magnesium aluminate spinel, substitutional zirconium on the aluminum site by G0W0 from r2SCAN + r2SCAN relaxation energies (remark: less sure for a partly filled d or f shell; the host's gap may be too narrow; not converged with the cell's size; not checked against measurements) -> (+1/0) defect level above the top of the valence band 6.55 eV
monoclinic zirconium dioxide, tantalum–silicon complex (Ta_Zr–Si_Zr), in its lowest form at each charge by HSE06 (remark: its two charges lie on unlike sites or axes; not checked against measurements) -> (+1/-1) defect level above the top of the valence band 4.76 eV, pressure coefficient of the (+1/-1) charge transition level with respect to the valence band edge 26 meV/GPa, pressure coefficient of E_C − ε(+1/-1) -30 meV/GPa
corundum (aluminum oxide), zirconium–magnesium complex (Zr_Al–Mg_Al), in its lowest form at each charge by DD-r2SCAN (remark: not checked against measurements) -> (0/-1) defect level above the top of the valence band 7.65 eV, pressure coefficient of the (0/-1) charge transition level with respect to the valence band edge 15 meV/GPa, pressure coefficient of E_C − ε(0/-1) 35 meV/GPa
GaP (gallium phosphide), vacancy–silicon complex (Va_Ga–Si_Ga), in its lowest form at each charge by DD-r2SCAN (remark: not checked against measurements) -> (-1/-2) defect level above the top of the valence band 0.93 eV, pressure coefficient of the (-1/-2) charge transition level with respect to the valence band edge -9 meV/GPa, pressure coefficient of E_C − ε(-1/-2) -8 meV/GPa
GaAs (gallium arsenide), substitutional gold on the gallium site, net spin 2 μB at charge 0 and 1 μB at charge -1 by DD-r2SCAN (remark: the spin is unsure) -> (0/-1) defect level above the top of the valence band 0.45 eV, (0/-1) defect level below the bottom of the conduction band 0.90 eV; vs expt.: GaAs (F-43m): defect level above the valence band 0.397 eV (for Au, acceptor, substitutional, DLTS)
GaN (gallium nitride), cadmium–cadmium complex (Cd_Ga–Cd_Ga), net spin 2 μB at charge 0 and 1 μB at charge -1 by HISS (remark: this method missed its lab check) -> (0/-1) defect level above the top of the valence band 0.60 eV, (0/-1) defect level below the bottom of the conduction band 3.46 eV
F on Se's site in free-standing monolayer WSe2 (2H) under 2% biaxial compression by rev-vdW-DF2 (remark: such values missed their lab check) -> (+1/0) defect level above the top of the valence band 0.79 eV, (+1/0) defect level below the bottom of the conduction band 0.76 eV, CTL (+1/0) w.r.t. vacuum -4.45 eV, (0/-1) defect level above the top of the valence band 1.33 eV, (0/-1) defect level below the bottom of the conduction band 0.22 eV, CTL (0/-1) w.r.t. vacuum -3.91 eV
ordered Hf0.5Zr0.5O2 (space group Cmmm, No. 65), substitutional calcium on the hafnium site by DD-RSH-CAM -> (+1/-1) defect level above the top of the valence band 1.36 eV, (+1/-1) defect level below the bottom of the conduction band 5.16 eV, (-1/-2) defect level above the top of the valence band 1.65 eV, (-1/-2) defect level below the bottom of the conduction band 4.87 eV
Si2CN4 (space group Aea2), Gd on C's site by r2SCAN with HSE06 band edges (remark: the host's gap may be too narrow; this method missed its lab check; 4f levels left out) -> (0/-1) defect level above the top of the valence band 2.77 eV, (0/-1) defect level below the bottom of the conduction band 3.00 eV
an extra Ag atom in amorphous Si2N2O, mean over cells' lowest sites by DD-PBE0 on r2SCAN geometries (remark: not checked against measurements; a learned potential made the glass; the guest binds to a flaw of the glass in some cells; a charge between them is left out, as it didn't stay on the guest) -> (+1/-1) defect level above the top of the valence band 3.47 eV
4H-silicon carbide, fluorine–chlorine complex (F_i–Cl_C), on the hexagonal site of C, net spin 1 μB at charge +1 and 0 μB at charge 0 by DD-r2SCAN -> (+1/0) defect level above the top of the valence band 2.70 eV, (+1/0) defect level below the bottom of the conduction band 0.80 eV
ordered Mg0.5Zn0.5Se (space group P-4m2, No. 115), substitutional copper on the zinc site, an ordered alloy by HSE06 (remark: less sure for a partly filled d or f shell; the host's gap may be too narrow; this method missed its lab check) -> (0/-1) defect level above the top of the valence band 1.01 eV, (0/-1) defect level below the bottom of the conduction band 1.93 eV